DFT results

Ba2BiTe (space group Cmcm) by r²SCAN+rVV10 => states at the Fermi level 0.10 per eV per atom
Mg4CoIn (space group Immm) by r²SCAN => states at the Fermi level 0.22 per eV per atom
Bi1 Ca12 Pd6 (space group Im-3) by r²SCAN => states at the Fermi level 0.51 per eV per atom
Al1 Ni3 Zn2 (space group P-3m1) by r²SCAN => states at the Fermi level 0.54 per eV per atom
Hf1 N1 Ta1 (space group C2/m) by r²SCAN => states at the Fermi level 0.19 per eV per atom
Ti2TaTe6 (space group C2/m) by r²SCAN+rVV10 => states at the Fermi level 0.49 per eV per atom
As2 Au1 Sb1 (space group C2/m) by r²SCAN => states at the Fermi level 0.28 per eV per atom
Ga1 Y2 Zn3 (space group Pmm2) by r²SCAN => states at the Fermi level 0.57 per eV per atom
Pt4 Rh3 Zn2 (space group C2/m) by r²SCAN => states at the Fermi level 0.99 per eV per atom
As2 Cr1 Ni1 (space group Pnnm) by r²SCAN => states at the Fermi level 0.47 per eV per atom
P1 Pd1 Sc1 (space group P2_1/m) by r²SCAN => states at the Fermi level 0.14 per eV per atom
V2Ru3Si (space group Cmmm) by r²SCAN => states at the Fermi level 0.53 per eV per atom